compound  system  method  remark  result
N on O's site in amorphous InGaZnO4  at an O site originally bonded to Ga at 1.89 Å, Zn at 2.02 Å, In at 2.18 Å, Fermi level at the conduction band minimum, against ½N2 and ½O2  HSE06  a learned potential made the glass; not checked against measurements, and a related check on crystals missed; a single hole may be bound too weakly; one site in one model  formation energy (charge 0) 4.52 eV
low-quartz SiO2 (0001) surface capped with F at 9.7 atoms per nm²  etch step (*O)2SiF2 + HF(g) + NH3(g) → (*O)SiF3 + *OH + NH3(g) (HF breaking the Si-O back bond, with NH3 as the proton's relay), cell area 1.44 nm²  r2SCAN+rVV10  -  length of the new Si-F bond in the product 1.58 Å; length of the new O-H bond in the product 0.96 Å